optB88-vdW//rev-vdW-DF2 gives the reaction AlH2F* → AlHF* + H* on Al-terminated Ni2Al3(10-11) (remark: the same calculation in rev-vdW-DF2 missed its lab check) an activation barrier from the adsorbed reactant of 0.40 eV and an energy of the transition state relative to the gas-phase reactant of -1.94 eV.
r2SCAN ΔSCF predicts that an O atom (neighbours Zn at 1.83 Å (which has 3 O), Zn at 2.07 Å (4 O), Zn at 2.08 Å (4 O), Zn at 2.09 Å (4 O); 2.38 Å from the defect) at an O vacancy (charge +2; the missing O was bonded to 1 In and 3 Zn; nearest metals Zn at 2.1 Å, Zn at 2.3 Å, In at 2.6 Å, Zn at 2.9 Å and Zn at 2.9 Å) in amorphous In-Zn oxide (In:Zn = 1:2) (remark: not checked against measurements; a learned potential made the glass; without the cell's charged background, about 0.2 eV higher per unit of positive charge) has a core-level O 1s binding-energy shift (relative to its element's mean in the defect-free film) of 0.57 eV.
ωB97M-V/SMD//B3LYP-D4 with no outer waters gives the aqueous conversion of [Co(C6H4O7)(H2O)3]⁻ (octahedral, singlet, ligand bound by 1 alcohol O and 2 carboxyl O) to [Co(C6H5O7)(OH)(H2O)2]⁻ (octahedral, singlet, ligand bound by 1 alcohol O and 2 carboxyl O, protonated at carboxyl O) (balanced by liquid water; ligand, in any protonation state: citrate) (remark: not checked against measurements) a standard Gibbs energy change at 25 °C of 1.8 kJ/mol.
r2SCAN gives an O atom (bonded to 3 Ga; 2.39 Å from the defect) at an O vacancy (charge 0; the missing O was bonded to 4 Ga; nearest metals Ga at 1.2 Å, Ga at 1.7 Å, Ga at 2.2 Å, Ga at 2.5 Å and Ga at 3.5 Å) in non-crystalline Ga2O3 (remark: such values missed their lab check; a learned potential made the glass) a quadrupole coupling C_Q of ¹⁷O of 4.14 MHz and a field-gradient asymmetry η of 0.30.